compound & space group & system & method & result \\
\hline
hexagonal Ru$_3$ThSi$_2$ & #191 & - & DFT (PBEsol) & a-axis length 5.571 Å; lattice constant c 3.592 Å; calculated density 10.17 g/cm^3; nearest-neighbor distance averaged over all atoms 2.545 Å \\
orthorhombic VZrHf$_2$O$_8$ & #65 & -3.6% biaxial strain in the (001) plane & r2SCAN meta-GGA & a-axis length 6.446 Å; lattice parameter b 6.485 Å; lattice constant c 6.513 Å; calculated density 7.650 g/cm^3; nearest-neighbor distance averaged over all atoms 1.963 Å; distance from zirconium to the closest atom in its first coordination shell 2.007 Å \\